According to HSE06 hybrid DFT, a Ga vacancy near the SiO2 interface on both polar faces of Al0.25Ga0.75N (0.8 Å into the Al0.25Ga0.75N from interface 1, the metal face, (0001), of Al0.25Ga0.75N against SiO2, at a site bonded to 3 N + 1 O) (remark: one site in one model; the defect moves or rebonds away from this site) has a net spin moment (charge state +4) of 1 μB, a shortest distance across the vacancy, N-N (charge state +4) of 1.09 Å and a largest Hirshfeld spin of one atom, on N (charge state +4) of 0.76 μB.
According to RPBE on r2SCAN geometries, Os on a lattice site in W in Pm-3n, no. 223 (most stable of the symmetry-inequivalent sites) (remark: not checked against measurements) has a solution energy (against bulk Os) of -0.19 eV.
According to HISS + one-dimensional multiphonon theory with HSE06 coupling, Pt on Si's site in 3C-SiC in F-43m (net spin 0 μB at charge +2 and 1 μB at charge +1) (remark: the same atoms are lower as another defect; the carrier changes its orbital on the way; such values missed their lab check badly, and real capture can be far faster) has a direct multiphonon capture cross-section at 300 K (hole capture at charge +1) of 1.6e-19 cm².
According to r2SCAN meta-GGA, N on O's site in amorphous Ga-Zn oxide (Ga:Zn = 1:2) (at an O site originally bonded to Ga at 1.89 Å, Ga at 1.95 Å, Zn at 2.09 Å, Zn at 2.15 Å) (remark: a learned potential made the glass; not checked against measurements, and a related check on crystals missed; one site in one model; may include the glass's own relaxation) has a transition level above valence band (+1/-1) of 0.95 eV.